First-principles data

## SrAgGa6 in P4/mmm
r2SCAN results
shear elastic modulus: 24 GPa
E-modulus: 64 GPa

## Li2Be8C3N2 in R-3m
r2SCAN results
shear elastic modulus: 180 GPa
E-modulus: 395 GPa

## Ba2BeS2F2 in Ibam
r²SCAN+rVV10 results
shear elastic modulus: 26 GPa
E-modulus: 65 GPa

## Cu9Te in P4/nmm
r2SCAN results
shear elastic modulus: 27 GPa
E-modulus: 68 GPa

## Cs7CaTe5F23 in P-1
r²SCAN+rVV10 results
shear elastic modulus: 7 GPa
E-modulus: 18 GPa

## LiLa3Mg2Ag3As6 in P31m
PBEsol results
shear elastic modulus: 33 GPa
E-modulus: 85 GPa

## IrAg12Au7Zn8 in R3m
r2SCAN results
shear elastic modulus: 24 GPa
E-modulus: 67 GPa

## TiSnMoO7 in P21/c
r²SCAN+rVV10 results
shear elastic modulus: 45 GPa
E-modulus: 117 GPa

## Ruddlesden-Popper Ba2SnO4 in I4/mmm
r2SCAN results
shear elastic modulus: 56 GPa
E-modulus: 144 GPa

## Cd30SnSe21S11 in Cm
r²SCAN+rVV10 results
shear elastic modulus: 15 GPa
E-modulus: 40 GPa

## TeSe3 in P3_121
r²SCAN+rVV10 results
shear elastic modulus: 13 GPa
E-modulus: 32 GPa

## Ti4Fe7Si in P-3m1
r2SCAN results
shear elastic modulus: 96 GPa
E-modulus: 234 GPa

## ZnGaOF3 in Pmn2_1
r²SCAN+rVV10 results
shear elastic modulus: 48 GPa
E-modulus: 129 GPa

## LaSc12Zr3N16 in I4/mmm
r2SCAN results
shear elastic modulus: 157 GPa
E-modulus: 377 GPa

## BiAlSn6O16 in C2/m
r2SCAN results
shear elastic modulus: 96 GPa
E-modulus: 248 GPa

## Cu4GeS4 in P2_1/c
r2SCAN results
shear elastic modulus: 27 GPa
E-modulus: 72 GPa